Calculated properties

PET-OMAD, anharmonic (SCPH), on a structure that the potential relaxed and DFT didn't run on In2Te3 (Cc, no. 9), temperature: 600 finished: lowest static frequency in the superlattice at 600 K by SCPH in a learned potential = 20 cm⁻¹, static frequency of the softest mode that doubles the cell at 600 K by SCPH in a learned potential = 21 cm⁻¹, static frequency of the lowest optical mode at Γ at 600 K by SCPH in a learned potential = 29 cm⁻¹, static frequency of the lowest optical mode at Γ, if it's polar, at 600 K by SCPH in a learned potential = 29 cm⁻¹, anharmonicity σ at 600 K by SCPH in a learned potential = 0.35, volume at 600 K by SCPH in a learned potential = 35.42 Å³ per atom
PET-OMAD, anharmonic (SCPH), on a structure that the potential relaxed and DFT didn't run on KAgTe (Pnma, no. 62), temperature: 600 finished: lowest static frequency in the superlattice at 600 K by SCPH in a learned potential = 26 cm⁻¹, static frequency of the softest mode that doubles the cell at 600 K by SCPH in a learned potential = 26 cm⁻¹, static frequency of the lowest optical mode at Γ at 600 K by SCPH in a learned potential = 29 cm⁻¹, anharmonicity σ at 600 K by SCPH in a learned potential = 0.50, volume at 600 K by SCPH in a learned potential = 29.23 Å³ per atom, vibrational free energy at 600 K by SCPH in a learned potential = -244.7 meV per atom
PET-MAD, anharmonic (SCPH), on a structure that the potential relaxed and DFT didn't run on NaCd2SbTe (P3m1, no. 156), temperature: 600 finished: lowest static frequency in the superlattice at 600 K by SCPH in a learned potential = 13 cm⁻¹, static frequency of the softest mode that doubles the cell at 600 K by SCPH in a learned potential = 21 cm⁻¹, static frequency of the lowest optical mode at Γ at 600 K by SCPH in a learned potential = 36 cm⁻¹, static frequency of the lowest optical mode at Γ, if it's polar, at 600 K by SCPH in a learned potential = 36 cm⁻¹, anharmonicity σ at 600 K by SCPH in a learned potential = 0.46, volume at 600 K by SCPH in a learned potential = 31.57 Å³ per atom
PET-OMAD, anharmonic (SCPH), on a structure that the potential relaxed and DFT didn't run on AgBiSn3Te5 (Cm), temperature: 600 finished: lowest static frequency in the superlattice at 600 K by SCPH in a learned potential = -5 cm⁻¹, static frequency of the softest mode that doubles the cell at 600 K by SCPH in a learned potential = -2 cm⁻¹, static frequency of the lowest optical mode at Γ at 600 K by SCPH in a learned potential = -5 cm⁻¹, static frequency of the lowest optical mode at Γ, if it's polar, at 600 K by SCPH in a learned potential = -5 cm⁻¹, anharmonicity σ at 600 K by SCPH in a learned potential = 0.52, volume at 600 K by SCPH in a learned potential = 30.87 Å³ per atom
PET-OMAD, anharmonic (SCPH), on a structure that the potential relaxed and DFT didn't run on NaCuTe (Pnma, no. 62), temperature: 600 finished: lowest static frequency in the superlattice at 600 K by SCPH in a learned potential = 24 cm⁻¹, static frequency of the softest mode that doubles the cell at 600 K by SCPH in a learned potential = 24 cm⁻¹, static frequency of the lowest optical mode at Γ at 600 K by SCPH in a learned potential = 31 cm⁻¹, anharmonicity σ at 600 K by SCPH in a learned potential = 0.51, volume at 600 K by SCPH in a learned potential = 22.33 Å³ per atom, vibrational free energy at 600 K by SCPH in a learned potential = -208.0 meV per atom